First-principles data

Calculations on Ba2SbI (Fm-3m) with HSEsol yield a magnetic moment of 0.00 μB per atom.
Calculations on Ba2H4B2O7 (C2) with r2SCAN+rVV10 yield a volume of 10.1 Å³ per atom.
Calculations on ZnHf2Sb2 (Immm) with r²SCAN yield a formation energy of -0.35 eV per atom.
Calculations on BaSiO3 (Pbcm) with r2SCAN+rVV10 yield a calculated least direct gap of 5.32 eV.